DFT results

Task: estimate the DD-r2SCANH with spin-orbit coupling result for monoclinic LaAs2 (Cc).
Answer: calculated band-gap energy 1.10 eV

Task: estimate the HSE06 result for orthorhombic InBr2 (Pnna).
Answer: calculated band-gap energy 2.80 eV

Q: What does PBEsol give for tetragonal TlPaO4 (P-4m2)?
A: The calculated band-gap energy is 0.95 eV.

Q: What does HSE06 give for Na6MgCl8 Suzuki phase?
A: The calculated band-gap energy is 6.66 eV.

Task: estimate the G0W0 with spin-orbit coupling result for orthorhombic BaF2.
Answer: calculated band-gap energy 11.00 eV
Experiment gives BaF2 (cubic fluorite, Fm-3m) a band gap of 11.0 eV.

Task: estimate the PBEsol result for orthorhombic Be2Os(CN)6 (Immm).
Answer: calculated band-gap energy 3.29 eV

Q: What does HSE06 give for ZnSeO4 (I-4)?
A: The calculated band-gap energy is 5.31 eV.

Q: What does HSE06 give for GeC4 (I41/a)?
A: The calculated band-gap energy is 3.24 eV.

Q: What does HSE06 give for tetragonal Li3MgCd2As3 (I-4m2)?
A: The calculated band-gap energy is 1.30 eV.

Task: estimate the r2SCAN result for ZrMoC2 (P63/mmc).
Answer: calculated band-gap energy 0.00 eV

Task: estimate the HSE06 result for monoclinic NaCa4Ta3S12 (P21/c).
Answer: calculated band-gap energy 3.46 eV

Task: estimate the HSE06 result for LiICl2 (R-3m).
Answer: calculated band-gap energy 1.72 eV

Task: estimate the r2SCAN+rVV10 result for rhombohedral TlScO2 (R-3m).
Answer: calculated band-gap energy 1.10 eV

Task: estimate the r2SCAN result for hexagonal Cd(OH)Br (P63mc).
Answer: calculated band-gap energy 2.17 eV

Q: What does HSE06 give for orthorhombic AcPO4 (Cmcm)?
A: The calculated band-gap energy is 7.07 eV.

Task: estimate the HSE06 result for GaSbO4 (Pmc21).
Answer: calculated band-gap energy 3.65 eV

Q: What does r2SCAN+rVV10 give for trigonal Ba2GeI6 (P-3)?
A: The calculated band-gap energy is 2.51 eV.

Q: What does HSE06 give for monoclinic GaSe (C2/m)?
A: The calculated band-gap energy is 1.91 eV.
Experiment gives GaSe (phase not stated) a band gap of 2.09 eV (298 K).

Task: estimate the r2SCAN+rVV10 result for tetragonal Ba2ZrSe4 (I4/mmm).
Answer: calculated band-gap energy 0.55 eV

Task: estimate the HSE06 result for Tl2C2O4 (P21/c).
Answer: calculated band-gap energy 3.84 eV

Q: What does HSE06 give for rhombohedral ScInBr6 (R3)?
A: The calculated band-gap energy is 3.78 eV.

Task: estimate the r2SCAN result for tetragonal LiBaP (P4/nmm).
Answer: calculated band-gap energy 0.55 eV

Task: estimate the PBEsol result for hexagonal Ra2ZnSi (P63/mmc).
Answer: calculated band-gap energy 0.00 eV

Q: What does HSE06 give for ErAlO3 perovskite (remark: 4f levels left out)?
A: The calculated band-gap energy is 7.76 eV.

Task: estimate the HSE06 result for monoclinic NbSe2Cl2 (C2/m).
Answer: calculated band-gap energy 1.51 eV

Q: What does DD-r2SCANH with spin-orbit coupling give for tetragonal ZnInGaSe4 (I-4)?
A: The calculated band-gap energy is 2.13 eV.

Task: estimate the DD-r2SCANH result for AlO(OH) (Pmn21).
Answer: calculated band-gap energy 9.74 eV

Q: What does r2SCAN+rVV10 give for Tl2(BH4)Br (R3m)?
A: The calculated band-gap energy is 3.08 eV.

Task: estimate the HSE06 result for orthorhombic Ca(N3)2 (Fddd).
Answer: calculated band-gap energy 4.80 eV

Q: What does r2SCAN give for monoclinic OsP3 (P21/c)?
A: The calculated band-gap energy is 0.43 eV.

Q: What does HSE06 with spin-orbit coupling give for rhombohedral CsK2P11 (R32)?
A: The calculated band-gap energy is 2.67 eV.

Q: What does r2SCAN+rVV10 give for monoclinic Ba2Cd2SbAs2 (C2/m)?
A: The calculated band-gap energy is 0.00 eV.